Computed values

At the DFT (r2SCAN) level, (Na, Sc)-codoped ZnO in the rocksalt structure (8.33% and 8.33% of cation sites, respectively) (σ = 0, single SQS configuration, Zn40Na4Sc4O48) (remark: the same calculation in r2SCAN+rVV10 missed its lab check) shows a total energy relative to the wurtzite structure of 75.5 meV per formula unit.
According to DFT (LDA), rock salt GaN with Zn on 8.33% of the cation sites and Ge on 8.33% of the cation sites (stress-free, one quasi-random Ga40Zn4Ge4N48 cell) (remark: the same calculation in r2SCAN+rVV10 missed its lab check) has a total energy relative to the wurtzite structure of 820.2 meV per formula unit.
According to r²SCAN+rVV10, the zinc-blende phase of Al0.67Sc0.33N in which zinc substitutes for 4.17% of the cations and oxygen for 4.17% of the anions (σ = 0, single SQS configuration, Al30Sc16Zn2N46O2) (remark: not checked against measurements) has a total energy relative to the wurtzite structure of 104.8 meV per formula unit.
At the DFT-PBEsol level, (Li, P) co-doped layered hexagonal GaN with 8.33% Li and 8.33% P on the cation sites, layers held flat (σ = 0, single SQS configuration, Ga40Li4P4N48) (remark: not checked against measurements) shows a total energy relative to the wurtzite structure of 335.9 meV per formula unit.
According to r²SCAN+rVV10, layered hexagonal (held flat) GaN with Ca on 8.33% of the cation sites and Nb on 4.17% of the cation sites (stress-free, one quasi-random Ga42Ca4Nb2N48 cell) (remark: not checked against measurements) has a total energy relative to the wurtzite structure of 373.2 meV per formula unit.
According to r²SCAN+rVV10, (Na, In) co-doped layered hexagonal ZnO with 8.33% Na and 8.33% In on the cation sites, layers held flat (σ = 0, single SQS configuration, Zn40Na4In4O48) (remark: not checked against measurements) has a total energy relative to the wurtzite structure of 58.3 meV per formula unit.
At the r²SCAN+rVV10 level, (Li, Ti) co-doped layered hexagonal GaN with 4.17% Li and 8.33% Ti on the cation sites, layers held flat (σ = 0, single SQS configuration, Ga42Ti4Li2N48) (remark: not checked against measurements) shows a total energy relative to the wurtzite structure of 374.6 meV per formula unit.
According to HSE06 on r²SCAN+rVV10 geometries, Li-doped zincblende Zn0.67Mg0.33O (8.33% cation substitution) with charge-compensating vacancies on 4.17% of the O sites (σ = 0, single SQS configuration, Zn28Mg16Li4O46) (remark: not checked against measurements) has a total energy relative to the wurtzite structure of 39.9 meV per formula unit.
According to DFT (r2SCAN), layered hexagonal (held flat) GaN with Zn on 25% of the cation sites and Sn on 25% of the cation sites (stress-free, one quasi-random Ga24Zn12Sn12N48 cell) (remark: not checked against measurements) has a total energy relative to the wurtzite structure of 354.4 meV per formula unit.
At the DFT-PBEsol level, rock salt AlN with As on 8.33% of the anion sites (Al48N44As4 supercell, zero stress) (remark: the same calculation in r2SCAN+rVV10 missed its lab check) shows a total energy relative to the wurtzite structure of 367.1 meV per formula unit.
According to r²SCAN+rVV10, h-BN-like BeO with 41.7% Zn substitution on the cation sublattice, layers constrained to be planar (σ = 0, single SQS configuration, Be28Zn20O48) (remark: not checked against measurements) has a total energy relative to the wurtzite structure of 254.0 meV per formula unit.
At the r²SCAN+rVV10 level, In-Y codoped zincblende AlN with 4.17% and 4.17% of the cations replaced, respectively (σ = 0, single SQS configuration, Al44In2Y2N48) (remark: not checked against measurements) shows a total energy relative to the wurtzite structure of 50.4 meV per formula unit.
At the DFT-PBEsol level, rock salt ZnO with Na on 4.17% of the cation sites and Y on 4.17% of the cation sites (stress-free, one quasi-random Zn44Na2Y2O48 cell) (remark: the same calculation in r2SCAN+rVV10 missed its lab check) shows a total energy relative to the wurtzite structure of 168.7 meV per formula unit.
At the DFT-PBEsol level, zinc blende Al0.67Sc0.33N with Mg on 4.17% of the cation sites and Ti on 4.17% of the cation sites (stress-free, one quasi-random Al28Sc16Ti2Mg2N48 cell) (remark: not checked against measurements) shows a total energy relative to the wurtzite structure of 110.9 meV per formula unit.
According to r²SCAN+rVV10, indium-doped rocksalt ZnO, dopant site fraction 12.5%, compensating cation-vacancy site fraction 6.25% (σ = 0, single SQS configuration, Zn39In6O48) (remark: this method missed its lab check) has a total energy relative to the wurtzite structure of 42.0 meV per formula unit.
According to DFT-PBEsol, Mg-Zr codoped zincblende AlN with 12.5% and 12.5% of the cations replaced, respectively (σ = 0, single SQS configuration, Al36Mg6Zr6N48) (remark: not checked against measurements) has a total energy relative to the wurtzite structure of 38.4 meV per formula unit.
At the DFT (LDA) level, hafnium-doped rocksalt ZnO, dopant site fraction 4.17%, compensating cation-vacancy site fraction 4.17% (σ = 0, single SQS configuration, Zn44Hf2O48) (remark: the same calculation in r2SCAN+rVV10 missed its lab check) shows a total energy relative to the wurtzite structure of 126.2 meV per formula unit.
At the DFT (LDA) level, cubic zinc-blende Zn0.67Mg0.33O with Ce substituted on 4.17% of the cation sites and 4.17% of the cation sites left vacant for charge compensation (σ = 0, single SQS configuration, Zn28Mg16Ce2O48) (remark: not checked against measurements) shows a total energy relative to the wurtzite structure of 22.7 meV per formula unit.
At the DFT-PBEsol level, (Ga, Y)-codoped AlN in the rocksalt structure (4.17% and 4.17% of cation sites, respectively) (σ = 0, single SQS configuration, Al44Ga2Y2N48) (remark: the same calculation in r2SCAN+rVV10 missed its lab check) shows a total energy relative to the wurtzite structure of 259.8 meV per formula unit.
At the DFT-PBEsol level, (Mg, W) co-doped layered hexagonal AlN with 25% Mg and 8.33% W on the cation sites, layers held flat (σ = 0, single SQS configuration, Al32Mg12W4N48) (remark: not checked against measurements; a structure has almost no gap, so the k-mesh may be too coarse) shows a total energy relative to the wurtzite structure of 72.8 meV per formula unit.
According to DFT (LDA), Mg-Hf codoped zincblende Al0.75Sc0.25N with 2.08% and 2.08% of the cations replaced, respectively (σ = 0, single SQS configuration, Al34Sc12HfMgN48) (remark: not checked against measurements) has a total energy relative to the wurtzite structure of 106.4 meV per formula unit.
According to HSE06 on r²SCAN+rVV10 geometries, B3-type ZnS with Mg at 25% cation-site occupancy (σ = 0, single SQS configuration, Zn36Mg12S48) (remark: not checked against measurements) has a total energy relative to the wurtzite structure of 2.3 meV per formula unit.
At the HSE06 on r²SCAN+rVV10 geometries level, rock salt Al0.67Sc0.33N with P on 2.08% of the anion sites (stress-free, one quasi-random Al32Sc16PN47 cell) (remark: the same calculation in r2SCAN+rVV10 missed its lab check) shows a total energy relative to the wurtzite structure of 158.7 meV per formula unit.
According to HSE06 on r²SCAN+rVV10 geometries, (Sr, Hf) co-doped layered hexagonal GaN with 8.33% Sr and 8.33% Hf on the cation sites, layers held flat (σ = 0, single SQS configuration, Ga40Sr4Hf4N48) (remark: not checked against measurements) has a total energy relative to the wurtzite structure of 387.1 meV per formula unit.
According to HSE06 on r²SCAN+rVV10 geometries, zinc blende ZnO with S on 4.17% of the anion sites (stress-free, Zn48O46S2 cell) (remark: not checked against measurements) has a total energy relative to the wurtzite structure of 22.0 meV per formula unit.
According to HSE06 on r²SCAN+rVV10 geometries, rock salt GaN with Dy on 4.17% of the cation sites (stress-free, one quasi-random Ga46Dy2N48 cell) (remark: the same calculation in r2SCAN+rVV10 missed its lab check) has a total energy relative to the wurtzite structure of 890.8 meV per formula unit.
At the HSE06 on r²SCAN+rVV10 geometries level, Mg-Sn codoped zincblende GaN with 12.5% and 12.5% of the cations replaced, respectively (σ = 0, single SQS configuration, Ga36Mg6Sn6N48) (remark: not checked against measurements) shows a total energy relative to the wurtzite structure of 2.7 meV per formula unit.
At the r²SCAN+rVV10 level, layered hexagonal (held flat) AlN with Li on 4.17% of the cation sites and Ta on 4.17% of the cation sites (stress-free, one quasi-random Al44Li2Ta2N48 cell) (remark: not checked against measurements) shows a total energy relative to the wurtzite structure of 153.6 meV per formula unit.
According to DFT-PBEsol, (Hf, C)-codoped rock-salt Al0.75Sc0.25N with 2.08% of the cations replaced by Hf and 2.08% of the anions by C (σ = 0, single SQS configuration, Al35Sc12HfCN47) (remark: the same calculation in r2SCAN+rVV10 missed its lab check) has a total energy relative to the wurtzite structure of 69.5 meV per formula unit.
According to DFT (r2SCAN), zinc blende Al0.67Sc0.33N with C on 4.17% of the anion sites and O on 4.17% of the anion sites (σ = 0, single SQS configuration, Al32Sc16C2N44O2) (remark: not checked against measurements) has a total energy relative to the wurtzite structure of 120.5 meV per formula unit.
At the r²SCAN+rVV10 level, Be-Zr codoped zincblende GaN with 4.17% and 4.17% of the cations replaced, respectively (σ = 0, single SQS configuration, Ga44Be2Zr2N48) (remark: not checked against measurements) shows a total energy relative to the wurtzite structure of 25.6 meV per formula unit.
According to DFT (r2SCAN), (Li, Al) co-doped layered hexagonal ZnO with 8.33% Li and 8.33% Al on the cation sites, layers held flat (σ = 0, single SQS configuration, Zn40Li4Al4O48) (remark: not checked against measurements) has a total energy relative to the wurtzite structure of 77.2 meV per formula unit.